Calculated properties

We ran r2SCAN on LaCu₄In in No. 216 and found that its length of lattice vector a is 7.364 angstrom.

When Ga₂AlB₂As₅ (112̄0) in No. 160 (7.5 Å film) is calculated with GAM, the EA is 3.99 eV.

We ran HSEsol on Si₂Sb₂Te₃S₃ in No. 1 and found that its onset of the high-absorption region (α ≥ 10/μm) is 1.864 eV, its optical reflectivity at a wavelength of 589 nm is 47.17 %, its RI at 589 nm is 5.067, its RI at 193 nm is 1.547 and its imaginary part of the refractive index at 193 nm is 2.033.

We ran HSE06 on Al₃BNP₃ (010) in No. 8 (8.7 Å film) and found that its computed band gap Eg is 1.41 eV.

We ran r2SCAN on Pd2AuZn in P4/mmm and found that its average volume per atom is 15.2 Å3/atom.

We ran GFN1-xTB (tight binding) on a gallium substitutional on silicon (Ga_Si) (site 2 of 3) in SiC in No. 5 (1 in 15) and found that its DOS near EF (about ±0.4 eV) is 0.192 states/eV per atom.

When Ti₅Nb (010) in No. 38 (6.5 Å film) is calculated with HSE06 (remark: doubtful: it includes the strain energy of another functional's geometry), the surface energy is 2.05 J m⁻².

We ran r2SCAN on a neutral palladium-on-rhodium antisite defect (Pd_Rh) (site 2 of 3) in Y₆Rh₅Pd in No. 65 (36-atom cell) and found that its mean outward NN displacement Δr around the defect is 0.021 angstrom and its max. displacement of host atoms is 0.022 angstrom.

We ran BLYP on Ta₂AsP in No. 8 and found that its computed band gap Eg is 0.00 eV.

We ran HSE06 on the (100) surface of NiAgCu5 in I4mm (6.6 Å film) and found that its computed band gap Eg is 0.00 eV.

We ran r2SCAN on a tin substitutional on aluminum (Sn_Al) (site 2 of 5) in RuPt₂Ni₂Al₅ in No. 99 (10% Sn) and found that its DOS near EF (about ±0.4 eV) is 0.368 states/eV per atom.

When the (110) surface of Pd7In3 in C2/m (7.8 Å film) is calculated with r2SCAN+SOC, the computed band gap Eg is 0.00 eV.